Computed values

| Formula | Space group | Case | Method | Distance between the Hf-O neighbours that the load stretches most (at 0% shear strain) [Å] | Distance between the Hf-O neighbours that the load stretches most (at 1.4% shear strain) [Å] | Distance between the Hf-O neighbours that the load stretches most (at 3.5% shear strain) [Å] | Distance between the Hf-O neighbours that the load stretches most (at 5.2% shear strain) [Å] | Distance between the Hf-O neighbours that the load stretches most (at 6.1% shear strain) [Å] | Distance between the Hf-O neighbours that the load stretches most (at 7% shear strain) [Å] |
|---|---|---|---|---|---|---|---|---|---|
| HfO2 | #29 | polar orthorhombic structure, axes b < c < a, in shear on (110) along [001], other stresses relaxed | DFT-r2SCAN | 2.235 | 2.252 | 2.283 | 2.317 | 2.338 | 2.363 |